{"formula": "amorphous SiO2 with 4.1 OH per nm²", "case": "Mo(CO)6 adsorbed on a full inhibitor layer of 2,2,6,6-tetramethyl-3,5-heptanedione (enol) (bound by Hthd + OH* → C11H19O2* + H2O; 1.4 per nm²), 1.45 nm² cell", "xc": "rev-vdW-DF2//r2SCAN+rVV10", "remark": "not checked against measurements; one patch of a glass that a learned potential made; the reference layer relaxed to a lower form; the slab has a lower form", "non-dissociative adsorption energy (negative if bound) [eV]": -0.44}
{"formula": "non-crystalline Al2O3 with 7.2 surface OH groups per square nanometer", "case": "tricarbonyl(trimethylenemethane)ruthenium adsorbed on a full inhibitor layer of ethanol (bound by EtOH + OH* → C2H5O* + H2O; 5.4 per nm²), less one molecule per cell,, 1.11 nm² supercell", "xc": "optB88-vdW//r2SCAN+rVV10", "remark": "not checked against measurements; one patch of a glass that a learned potential made; the slab has a lower form", "non-dissociative adsorption energy (negative if bound) [eV]": -0.94}
{"formula": "amorphous Si3N4 with 4.3×10¹⁴ cm⁻² NH2 and 4.3×10¹⁴ cm⁻² NH", "case": "Mo(CO)6 adsorbed on a full inhibitor layer of benzotriazole (bound by benzotriazole + NH2* → C6H4N3* + NH3; 3.4 per nm²), 1.16 nm² supercell", "xc": "r2SCAN+rVV10", "remark": "not checked against measurements; one patch of a glass that a learned potential made; the slab has a lower form", "non-dissociative adsorption energy (negative if bound) [eV]": -0.64}
{"formula": "clean (110) surface of tungsten", "case": "HfI4 adsorbed on a full inhibitor layer of (dimethylamino)trimethylsilane (bound by SiMe3(NMe2) → SiC5H14N* + ½ H2; 2.0 per nm²), less one molecule per cell,, 1.48 nm² supercell", "xc": "r2SCAN+rVV10", "remark": "not checked against measurements", "non-dissociative adsorption energy (negative if bound) [eV]": -4.85}
{"formula": "clean (0001) surface of ruthenium", "case": "RuO4 adsorbed on a full inhibitor layer of benzaldehyde (bound by benzaldehyde → C7H5O* + ½ H2; 2.5 per nm²), less one molecule per cell,, 1.57 nm² supercell", "xc": "rev-vdW-DF2//r2SCAN+rVV10", "remark": "not checked against measurements; the adsorbed precursor has a lower state, perhaps behind a barrier", "non-dissociative adsorption energy (negative if bound) [eV]": -3.82}